Computed values

At the r2SCAN+rVV10 level, Sr2Pd4InBi3 (P-4m2) shows a Sr 4d PDOS at EF (states/eV/Sr atom) of 0.46, a Pd 4d PDOS at EF (states/eV/Pd atom) of 0.33, an In 5s PDOS at EF (states/eV/In atom) of 0.097, an In 5p PDOS at EF (states/eV/In atom) of 0.53, a Bi 6s PDOS at EF (states/eV/Bi atom) of 0.052 and a Bi 6p PDOS at EF (states/eV/Bi atom) of 0.58.
According to r²SCAN, Ti2Ta4W3 (P-3m1) has a Ti 3d PDOS at EF (states/eV/Ti atom) of 1.09, a Ta 5d PDOS at EF (states/eV/Ta atom) of 0.72 and a W 5d PDOS at EF (states/eV/W atom) of 0.50.
At the r²SCAN level, Y2Au3Zn2 (Cmcm) shows an Y 4d PDOS at EF (states/eV/Y atom) of 0.94, an Au 5d PDOS at EF (states/eV/Au atom) of 0.054 and a Zn 3d PDOS at EF (states/eV/Zn atom) of 0.007.
According to r²SCAN, CaYAuZn (F-43m) has a Ca 3d PDOS at EF (states/eV/Ca atom) of 0.36, an Y 4d PDOS at EF (states/eV/Y atom) of 0.96, an Au 5d PDOS at EF (states/eV/Au atom) of 0.075 and a Zn 3d PDOS at EF (states/eV/Zn atom) of 0.008.
According to r²SCAN, YSc3Al4 (Pmma) has an Y 4d PDOS at EF (states/eV/Y atom) of 0.81, a Sc 3d PDOS at EF (states/eV/Sc atom) of 0.82 and an Al 3p PDOS at EF (states/eV/Al atom) of 0.16.
At the r²SCAN level, Y2PtSi3 (Imm2) shows an Y 4d PDOS at EF (states/eV/Y atom) of 0.61, a Pt 5d PDOS at EF (states/eV/Pt atom) of 0.19 and a Si 3p PDOS at EF (states/eV/Si atom) of 0.19.
At the r²SCAN level, CuAg4Ga2 (Cmmm) shows a Cu 3d PDOS at EF (states/eV/Cu atom) of 0.074, an Ag 4d PDOS at EF (states/eV/Ag atom) of 0.055, a Ga 4s PDOS at EF (states/eV/Ga atom) of 0.085 and a Ga 4p PDOS at EF (states/eV/Ga atom) of 0.44.
At the r²SCAN level, MnNiZn (Imm2) shows a Mn 3d PDOS at EF (states/eV/Mn atom) of 0.20, a Ni 3d PDOS at EF (states/eV/Ni atom) of 0.38 and a Zn 3d PDOS at EF (states/eV/Zn atom) of 0.006.
At the r²SCAN level, YZr4Co5 (P4/mmm) shows an Y 4d PDOS at EF (states/eV/Y atom) of 0.43, a Zr 4d PDOS at EF (states/eV/Zr atom) of 0.53 and a Co 3d PDOS at EF (states/eV/Co atom) of 0.17.
At the r2SCAN+rVV10 level, FrPd2Cl8 (P2/m) shows a Pd 4d PDOS at EF (states/eV/Pd atom) of 0.18 and a Cl 3p PDOS at EF (states/eV/Cl atom) of 0.090.
At the r²SCAN level, PrRhIn (P-62m) shows a Pr 5d PDOS at EF (states/eV/Pr atom) of 0.75, a Rh 4d PDOS at EF (states/eV/Rh atom) of 0.54, an In 5s PDOS at EF (states/eV/In atom) of 0.043 and an In 5p PDOS at EF (states/eV/In atom) of 0.70.
At the r2SCAN+rVV10 level, Y6Bi2Sb3Te (C2/m) shows an Y 4d PDOS at EF (states/eV/Y atom) of 0.31, a Bi 6s PDOS at EF (states/eV/Bi atom) of 0.001, a Bi 6p PDOS at EF (states/eV/Bi atom) of 0.065, a Sb 5s PDOS at EF (states/eV/Sb atom) of 0.001, a Sb 5p PDOS at EF (states/eV/Sb atom) of 0.054 and a Te 5s PDOS at EF (states/eV/Te atom) of 0.001.
According to r²SCAN, MgTi5Rh6 (Immm) has a Ti 3d PDOS at EF (states/eV/Ti atom) of 1.26 and a Rh 4d PDOS at EF (states/eV/Rh atom) of 0.71.
At the r²SCAN level, BaMgZn2Al (I4mm) shows a Ba 5d PDOS at EF (states/eV/Ba atom) of 1.22, a Zn 3d PDOS at EF (states/eV/Zn atom) of 0.007 and an Al 3p PDOS at EF (states/eV/Al atom) of 0.59.
According to r²SCAN, Y2Co3Ga4 (Fmmm) has an Y 4d PDOS at EF (states/eV/Y atom) of 0.49, a Co 3d PDOS at EF (states/eV/Co atom) of 0.65, a Ga 4s PDOS at EF (states/eV/Ga atom) of 0.055 and a Ga 4p PDOS at EF (states/eV/Ga atom) of 0.29.
According to r²SCAN, Sc8Ru2Pd (Imm2) has a Sc 3d PDOS at EF (states/eV/Sc atom) of 1.11, a Ru 4d PDOS at EF (states/eV/Ru atom) of 0.24 and a Pd 4d PDOS at EF (states/eV/Pd atom) of 0.18.